Within r²SCAN+rVV10, the band of the bend of OH bonded to Si (mixed with the Si-O stretch of OH bonded to Si; the 2nd highest in wavenumber of 3 such; 2 modes per cell) on amorphous SiO2 with a surface OH density of 4.1 nm⁻² (A_cell = 1.5 nm²) (remark: such values missed their lab check in r2SCAN+rVV10; one small patch, and a learned potential made the glass) is found to have a harmonic band position averaged over modes with intensities as weights of 991 cm⁻¹.

Within DFT (LDA), Be-Ti co-doped wurtzite GaN with 16.7% Be and 16.7% Ti on the cation sites (cell relaxed to zero stress, single Ga32Be8Ti8N48 SQS, lowest-energy polarization inversion path found with no imposed uniformity, 48 f.u.) (remark: not checked against measurements) is found to have an energy barrier for polarization reversal of 96.1 meV per formula unit.

Within r²SCAN on r²SCAN+rVV10 geometries, a freestanding (001)-oriented HfO2 thin film 6 cation layers thick, cut from the ferroelectric orthorhombic Pca2_1 phase (polar axis c, 1×2 cell, with 2 × (OH⁻ added on the positive face and H⁺ added on the negative face), doped with 2 N for O and 1 O vacancy per 52 Å² cell, dopants in the outermost cation layer at the polarization's negative face) (remark: the same calculation in r2SCAN+rVV10 missed its lab check; the doped film is only metastable with the dopants in the middle; includes a rearrangement of a face with the dopants in the middle) is found to have a segregation energy relative to the middle of the film (negative if favorable) of -1.059 eV per N.

Within ωB97X-D3(BJ), the gas-phase ligand exchange Cu(P(CH3)3)(acac) + AlCl3 → Cu(P(CH3)3)Cl + Al(acac)Cl2 (acac: acetylacetonate) is found to have a Δ‡S at 298 K and 1 bar (singlet PES, referenced to separated reactants) of -200.8 J/(mol K) and a ZPE contribution to ΔH‡ relative to the separated reactants on the singlet surface of 4.2 kJ/mol.